Simulation summary

- Ta3Ru4Cu (Pmmm, #47), uniaxial strain ε = +1.5% along [001]: rev-vdW-DF2 density of states within about 0.2 eV of the Fermi level 0.345 states/eV per atom
- lithium niobite (LiNbO2), +2% biaxial (10-10) strain at constant perpendicular cell length: HISS lowest optical phonon at the zone centre (negative if imaginary) 58.41 cm⁻¹
- BaPtGa3 (I4mm, #107): SevenNet-l3i5 (machine-learned potential) volume 22.8 Å³ per atom
- C15 NaPt2 (Fd-3m): r²SCAN lattice constant a 7.508 Å, density 12.97 g/cm³, mean distance to the nearest neighbour 2.807 Å [measured: a = 7.48 Å (C15 Cu2Mg type)]